According to r2SCAN on HSE06 geometries, a potassium-for-gallium substitution (K_{Ga}) in gallium mononitride (charge +1, spin 3/2, about Cs symmetry, nucleus: Ga with 4 N at 1.93 to 1.95 Å, 1.95 Å from the atom with the most spin) (remark: a state with opposed spins is lower; the ground state is unsure) has a ⁶⁹Ga quadrupolar coupling constant CQ of 18.8 MHz and an integrated spin magnetization in the atom's Voronoi volume of -0.009 electrons.